Simulation summary

Formula; Symmetry; Theory; Remark; Lowest ω_opt(Γ) (< 0 if imaginary) [cm^-1]
Nb3Ru4Al; P4/mmm; PBEsol; -; 65.81
tetragonal MgSeO4; I-4; PBEsol; -; 95.12
hexagonal GaY6Sb2; P-62m; PET-OMat-S (machine-learned potential); -; 69.69
hexagonal Ga3RhIr2Zr3; P-62m; PET-OMat-S (machine-learned potential); -; 104.1
orthorhombic Ag3Co5; Imm2; PBEsol; -; 48.83
tetragonal AlPt2Mn; P4/mmm; PBEsol; not the ground state; 73.55
tetragonal Mo3Ti5; P4/mmm; PET-OMAD-S (machine-learned potential); -; 23.46
BaBi2O6; Fddd; PBEsol; -; 43.66
tetragonal Cu8Si; I4/mmm; PET-OMat-S (machine-learned potential); -; 130.2
monoclinic InBi2S4I; C2/m; PBEsol; -; 33.87
rhombohedral Mn7Zr6; R-3m; r2SCAN; -; 69.08
Pd4CuAl3; P4/mmm; PET-OMAD-S (machine-learned potential); -; 73.99
rhombohedral AuPdPt2Mg4; R-3m; PBEsol; -; 68.24
orthorhombic VTiO4; Pmc2_1; PBEsol; -; 40.01
rhombohedral Al2In3N4As; R3m; PET-MAD-S 1.6 (machine-learned potential); -; 46.36
hexagonal CoFe5Mn2; P-6m2; PBEsol; -; 84.49
hexagonal In3NiRh2Y3; P-62m; PET-OMat-S (machine-learned potential); -; 75.10
monoclinic In2Ag3Ca2; C2/m; PET-OMAD-S (machine-learned potential); -; 48.49
TaNbW4; P-3m1; PBEsol; -; 147.1
hexagonal Sn3PtIr2La3; P-62m; PET-OMAD-S (machine-learned potential); -; 69.28
trigonal Al6CuPt3; P3m1; PBEsol; -; 64.88
rhombohedral In3La4; R-3; PBEsol; -; -58.77
hexagonal ZnSnTe2; P6_3mc; PET-OMAD-S+D3(BJ) (machine-learned potential); -; 19.66
TaIr2Cu; I4/mmm; PBEsol; -; 136.9
HfZrGa2; I-4m2; PBEsol; -; 61.62
orthorhombic Al5Co6Ta; Cmmm; MACE-MPA-0 (machine-learned potential); -; 124.6
tetragonal ScY4La4; I4/mmm; r2SCAN; -; 48.12
hexagonal LuFrS2; P6_3/mmc; PBEsol; -; 35.40
hexagonal NiPdCo2; P-6m2; PBEsol; -; 51.80
orthorhombic AuRhLa3; Cmcm; PBEsol; -; 23.73
tetragonal MoW8; I4/mmm; PBEsol; -; 124.0
orthorhombic PtVB; Cmcm; PBEsol; -; 93.59